reaction MoOCl4* + SiH3* → MoOCl3* + SiH3Cl* on Si-terminated hexagonal MoSi2(10-11); harmonic transition-state theory on optB88-vdW//rev-vdW-DF2 (remark: the same calculation in rev-vdW-DF2 missed its lab check on barriers; close to its periodic image, so may depend on the cell's size; only an estimate, as no saddle converged; further bonds break past the saddle); log10 k<sub>fwd</sub> (s⁻¹ per site, unit coverages) at 200 °C -6.5; log10 k<sub>fwd</sub> (s⁻¹ per site, unit coverages) at 300 °C -3.1; log10 k<sub>fwd</sub> (s⁻¹ per site, unit coverages) at 400 °C -0.8; log10(k<sub>rev</sub>/s⁻¹) at 300 °C, per site at unit coverages -4.9
Al(CH<sub>3</sub>)(ads) → Al(ads) + CH<sub>3</sub>(ads) on Ru(10-11); harmonic transition-state theory on optB88-vdW//rev-vdW-DF2 (remark: the same calculation in rev-vdW-DF2 missed its lab check on barriers); base-10 logarithm of the forward reaction rate constant in s⁻¹ at 200 °C 4.8; base-10 logarithm of the forward reaction rate constant in s⁻¹ at 300 °C 5.9; base-10 logarithm of the forward reaction rate constant in s⁻¹ at 400 °C 6.8; log10(k<sub>rev</sub>/s⁻¹) at 300 °C, per site at unit coverages 6.7
CH<sub>2</sub>OH(a) → CH<sub>2</sub>(a) + OH(a) on the molybdenum (111) surface; harmonic transition-state theory on r2SCAN+rVV10//rev-vdW-DF2 (remark: the same calculation in rev-vdW-DF2 missed its lab check on barriers); base-10 logarithm of the forward reaction rate constant in s⁻¹ at 200 °C 9.3; base-10 logarithm of the forward reaction rate constant in s⁻¹ at 300 °C 10.0; base-10 logarithm of the forward reaction rate constant in s⁻¹ at 400 °C 10.6; log10(k<sub>rev</sub>/s⁻¹) at 300 °C, per site at unit coverages -3.2
reaction Rh(hfac)(CO)2* + O* → Rh(CO)2* + CF3C(O)2CHC(CF3)O* on Rh(211), hfac: hexafluoroacetylacetonate; harmonic transition-state theory on RPBE//rev-vdW-DF2 (remark: the path may rise further; the barrier may be too low, as DFT didn't follow the whole path; a much lower path may exist; only an estimate, as no saddle converged); log10 k<sub>fwd</sub> (s⁻¹ per site, unit coverages) at 200 °C -2.9; log10 k<sub>fwd</sub> (s⁻¹ per site, unit coverages) at 300 °C -0.3; log10 k<sub>fwd</sub> (s⁻¹ per site, unit coverages) at 400 °C 1.5; log10(k<sub>rev</sub>/s⁻¹) at 300 °C, per site at unit coverages 10.4
reaction Ir(acac)* + O* → Ir(CH3C(O)CC(CH3)O)* + OH* on Ir(111), acac: acetylacetonate; harmonic transition-state theory on r2SCAN+rVV10//rev-vdW-DF2 (remark: the same calculation in rev-vdW-DF2 missed its lab check on barriers); log10 k<sub>fwd</sub> (s⁻¹ per site, unit coverages) at 200 °C 4.3; log10 k<sub>fwd</sub> (s⁻¹ per site, unit coverages) at 300 °C 6.0; log10 k<sub>fwd</sub> (s⁻¹ per site, unit coverages) at 400 °C 7.2; log10(k<sub>rev</sub>/s⁻¹) at 300 °C, per site at unit coverages 6.3